Computed values

PET-OMAD-S (machine-learned potential) predicts that TiVGe2 [Pmm2, no. 25] has a formation enthalpy of -0.36 eV/atom. DFT-PBEsol gives PbCr2O5 [P2_1/m, no. 11] (remark: not the ground state) a formation enthalpy of -1.66 eV/atom.